Calculated properties

compound & space group & theory & shear modulus [GPa] & Young's modulus [GPa] \\
\hline
B2 RuTi & - & DFT-r2SCAN & 118 & 304 \\
Hf2Sc7NaN10 & R3m & DFT (LDA) & 115 & 289 \\
Y3Pt4Ge6 & P21/m & DFT-r2SCAN & 40 & 108 \\
W4TeS7 & R3m & r²SCAN+D4 & 35 & 85 \\
Ti3BeCs2O8 & P21 & DFT-r2SCAN & 20 & 50 \\
Sn4Pt & P3121 & DFT-r2SCAN & 30 & 80 \\
Sc3Mg2Zr2Nb4Al9 & R3m & DFT-r2SCAN & 82 & 197 \\
SbB7O12 & P1 & DFT-r2SCAN & 24 & 57 \\
Lu2HfS5 & Cmcm & DFT-r2SCAN & 27 & 72 \\
Mg10Hg2B18O39 & Cm & DFT-r2SCAN & 84 & 219 \\
Nb11Ga2O18 & P-1 & DFT-r2SCAN & 73 & 187 \\
Zr2HfO6 & P42/nmc & DFT-r2SCAN & 64 & 174 \\
Mg2ThSi2 & P-3m1 & DFT-r2SCAN & 52 & 127 \\
Na2ZnO2 & P21/c & DFT-r2SCAN & 33 & 84 \\
PaCaSb2 & P4/mmm & DFT-r2SCAN & 33 & 84 \\
Be7Co4V3Si & Fm-3m & DFT-r2SCAN & 139 & 336 \\